| Compound | Symmetry | Case | Theory | Remark | Result |
|---|---|---|---|---|---|
| BaTeS<sub>3</sub>(001) slab | No. 62 | 5.5 Å thick | r2SCAN+SOC | doubtful: it includes the strain energy of another functional's geometry | γ<sub>surf</sub> 0.29 J/m^2 |
| CoNi<sub>2</sub>Cu<sub>3</sub>Al<sub>6</sub> | No. 65 | gold on the nickel site, 1 in every 4 substituted | HSE06 | doubtful | energy of substitution 1.08 eV |
| ordered Ta<sub>0.5</sub>Nb<sub>0.5</sub>As<sub>0.5</sub>P<sub>0.5</sub> | No. 1 | silicon on the phosphorus site (next to 2 Nb and 4 Ta), 1 in every 12 substituted | r²SCAN | - | unit cell dimension a 3.392 Å; lattice parameter b 3.398 Å; c-axis lattice parameter 17.55 Å; average bond length at the dopant site (6 nearest neighbors) 2.586 Å; relative change in mean atomic volume 0.285 % |
| Cu3AgNb4O12 | P1 | - | SevenNet-0 (machine-learned potential) | - | incompressibility 149 GPa |
| Pt3Ni4Ge4 | P3m1 | neutral Pt vacancy (14-fold site), 33-atom cell | LDA | - | average DOS within approximately ±0.4 eV of the Fermi level 0.497 states/eV per atom |
| MgMnBi<sub>2</sub>S<sub>4</sub>Cl<sub>2</sub>(010) slab | No. 12 | 5.7 Å thick | r²SCAN | not the ground state | max. atomic spin moment m<sub>s</sub> 4.465 μB |
| TiPdZn<sub>2</sub>(110) slab | No. 216 | 4.3 Å thick | rMS-RPBEl | doubtful | average DOS within approximately ±0.2 eV of the Fermi level 0.867 states/eV per atom |
| KLuO<sub>2</sub>(11-20) slab | No. 166 | 6.7 Å thick | HSE06 | - | theoretical band-gap energy 3.44 eV |